{"compound": "Y2(SeO3)3", "space_group": "P-1", "method": "r²SCAN", "bulk modulus B0 [GPa]": 47}
{"compound": "La3Au5Zn6", "space_group": "Immm", "method": "r²SCAN", "bulk modulus B0 [GPa]": 93}
{"compound": "Ta-V-Au compound Ta2VAu2", "space_group": "I4/mmm, #139", "method": "r²SCAN", "bulk modulus B0 [GPa]": 206}
{"compound": "lanthanum copper oxide (La4Cu2O)", "space_group": "I4/mmm, #139", "method": "r²SCAN", "bulk modulus B0 [GPa]": 63}